Simulation summary

Q: What does HSE06+D3(BJ) give for an S vacancy with added Cl near the interface of amorphous Al<sub>2</sub>O<sub>3</sub> on monolayer MoS<sub>2</sub> (1L-MoS<sub>2</sub> side of interface 1, defect-interface separation 1.5 Å) (remark: one site in one model; this method missed its lab check)?
A: The isotropic Mo-95 hyperfine coupling of the atom with the most spin (charge state -1) is 39.6 MHz.

Task: estimate the LAK with a full core hole on r²SCAN geometries result for an O atom (neighbours Ga at 1.84 Å (which has 4 O), In at 2.11 Å (6 O), In at 2.14 Å (5 O); 2.73 Å from the defect) at an O vacancy (charge 0; the missing O was bonded to 1 In and 2 Ga; nearest metals In at 1.7 Å, Ga at 1.8 Å, Ga at 2.6 Å, Ga at 3.1 Å and In at 3.8 Å) in amorphous In-Ga-Zn-O (In:Ga:Zn = 3:2:1) (broadened by 1 eV, energy scale aligned to the experimental peak of ZnO) (remark: such values missed their lab check; a learned potential made the glass).
Answer: onset of the O K-edge absorption (where the cross-section reaches 0.25 Mb) 531.69 eV, centroid of the O K-edge absorption (over 528 to 548 eV) 538.43 eV, peak energy of the O K-edge absorption (1st of 5 peaks) 533.4 eV, peak energy of the O K-edge absorption (2nd of 5 peaks) 535.5 eV, peak energy of the O K-edge absorption (3rd of 5 peaks) 540.9 eV and peak energy of the O K-edge absorption (4th of 5 peaks) 543.1 eV

Q: What does r2SCAN give for an O atom (bonded to 1 In and 3 Zn; 2.76 Å from the defect) at an O vacancy holding one H (charge +1; as H on metal; the missing O was bonded to 3 In and 1 Zn; nearest metals In at 2.0 Å, In at 2.1 Å, Zn at 2.5 Å, In at 2.6 Å and Zn at 3.2 Å) in amorphous In-Ga-Zn oxide (In:Ga:Zn = 2:1:3) (remark: not checked against measurements; a learned potential made the glass; without the cell's charged background, about 0.2 eV higher per unit of positive charge; with the core hole its sign may differ)?
A: The initial-state O 1s binding-energy shift (relative to its element's mean in the defect-free film) is 0.23 eV and the initial-state O 1s binding-energy shift (relative to the same atom without the defect) is 0.09 eV.

Q: What does r2SCAN give for an O atom (bonded to 1 In and 2 Ga; 2.79 Å from the defect) at an O vacancy (charge 0; the missing O was bonded to 2 In and 2 Ga; nearest metals Ga at 1.7 Å, In at 1.9 Å, Ga at 2.6 Å, In at 2.7 Å and Ga at 3.6 Å) in amorphous In-Ga-Zn-O (In:Ga:Zn = 2:3:1) (remark: such values missed their lab check; a learned potential made the glass)?
A: The quadrupole coupling C_Q of ¹⁷O is 4.12 MHz and the field-gradient asymmetry η is 0.49.

Task: estimate the HSE06 result for Hf-site W complexed with an interstitial H atom in ordered Hf<sub>0.5</sub>Zr<sub>0.5</sub>O<sub>2</sub> (Pc, no. 7) (total magnetization (μB): 2 for q = +1, 1 for q = 0, metastable minimum for q = +1) (remark: a lower electronic state was found; the host also self-traps holes; such energies were too low in their lab check).
Answer: vertical emission energy if radiative (hole capture at charge 0) 0.56 eV

Q: What does RPBE-D3//r²SCAN+rVV10 give for RuCp2 adsorbed on InP(100)-(2×2), ending in P dimers with one H each (undissociated, 0.72 molecules/nm²) (remark: not checked against measurements)?
A: The adsorption energy (negative if bound) is -0.64 eV.

Q: What does r²SCAN ΔSCF on r²SCAN+rVV10 geometries give for an O atom (in CH3O; bonded to C, and to 3 Zn of the surface) of the adsorbed product of the step OH* + MeOH → OMe* + H2O on ZnO(0001) (wurtzite, hydroxylated, 5.6 bridging OH/nm²) (at a coverage of 0.92/nm²) (remark: the slab has an unscreened polarization field; the slab's own field lowers the top's lines by roughly 0.2 eV against the substrate's; the product may have lower forms)?
A: The core-level O 1s binding energy (from the vacuum level of the adsorbate-free surface, calibrated to one measured line) is 534.33 eV, the core-level O 1s binding-energy shift (relative to the substrate's own line) is 1.06 eV and the initial-state part of the O 1s shift (relative to the substrate's own line) is 0.30 eV.

Task: estimate the PBE0-D3(BJ)//ωB97X-D3(BJ) (ωB97X-V for some structures) result for the product complex (PC) for the ligand exchange WO(CH<sub>3</sub>)<sub>3</sub>Cl(g) + Al(CH<sub>3</sub>)<sub>3</sub>(g) → WO(CH<sub>3</sub>)<sub>4</sub>(g) + Al(CH<sub>3</sub>)<sub>2</sub>Cl(g) (2S+1 = 1) (remark: not checked against measurements).
Answer: enthalpy at 298 K relative to the separated reactants -128.7 kJ/mol